When a zinc dopant on an aluminum site adjacent to a lithium dopant on an aluminum site in wurtzite aluminum nitride (charge 0, spin 3/2, about Cs symmetry, nucleus: Al with 4 N at 1.87 to 1.89 Å, 1.89 Å from the atom with the most spin, mean of 2 alike, the higher in isotropic coupling's size of 2 such) is calculated with DD-PBE0 on HSE06 geometries, the ²⁷Al CQ is 3.60 MHz and the site spin magnetisation (Voronoi-cell integration) is -0.002 electrons.

When a germanium dopant on an aluminum site adjacent to a gallium dopant on an aluminum site in α-alumina (charge 0, spin 1/2, about C3 symmetry, nucleus: Al with 6 O at 1.84 to 1.98 Å, 2.85 Å from the atom with the most spin, mean of 3 alike) is calculated with r²SCAN on HSE06 geometries (remark: this charge is never the stable one), the ²⁷Al CQ is 2.06 MHz and the site spin magnetisation (Voronoi-cell integration) is -0.001 electrons.